Computed values

GGA-PBE predicts that cubic AlFe2 [Fd-3m] has an electronic DOS in a window of about ±0.4 eV centered on the Fermi energy of 0.940 states/eV per atom, a spin polarization near the Fermi level of 13.83 % and a maximum local spin moment of 1.693 μB.
r²SCAN gives tetragonal Mo6AlIr [P-4m2] ((2+2) SL) a ρ_calc of 10.78 g/cm3, a nearest-neighbor distance averaged over all atoms of 2.542 angstrom, a lattice constant a of 4.962 angstrom, a c-axis lattice parameter of 9.945 angstrom, an average nearest-neighbor distance around Ir (CN = 12) of 2.781 angstrom and an average nearest-neighbor distance around Al (CN = 12) of 2.771 angstrom.